## Si(100)-(2×1) with the dangling bond of every dimer atom saturated by one Br, Mo atom (in Cl2MoO2; bonded to 2 O and 2 Cl, and to Br of the surface) of reacted MoO2Cl2 (turned into BrCl2MoO2 (with Br from the slab, on Si)), coverage 0.85 × 10¹⁴ cm⁻²
r²SCAN on r²SCAN+rVV10 geometries results
remark: other products may be lower
Bader effective charge of molybdenum in the ground state: 2.37 e